Simulation summary

| crystal | space group | method | remark | ΔHf [eV/atom] |
|---|---|---|---|---|
| orthorhombic Pt3Ru2Cr | Amm2, no. 38 | r2SCAN | - | 0.00 |
| Sn2GeSe6 | C2/m | PET-OMAD-S (machine-learned potential) | doubtful: it includes the strain energy of another functional's geometry | -0.27 |
| rhombohedral Zn3SrHg4O8 | R-3m, no. 166 | LDA | doubtful: it includes the strain energy of another functional's geometry | -1.28 |
| tetragonal Ni5Pt2Rh | I4/mmm, no. 139 | MACE-MPA-0 (machine-learned potential) | - | -0.04 |